{"compound": "CsRbSeF₆", "space_group": "P3m1, No. 156", "method": "PBEsol", "bulk modulus [GPa]": 20}
{"compound": "AgZn2InS4", "space_group": "I-42m", "method": "PBEsol", "bulk modulus [GPa]": 71}
{"compound": "Sr₂CaSSe₂", "space_group": "C2/c, No. 15", "method": "PET-OMat-S (machine-learned potential)", "bulk modulus [GPa]": 44}
{"compound": "Ga4C2SSe", "space_group": "I-4", "method": "PBEsol", "bulk modulus [GPa]": 108}